DFT results

Bi₈Te₃ (R3̄m), [0001] axis strained uniaxially by -2%; r²SCAN+D3(BJ); mean transverse strain 0.514 %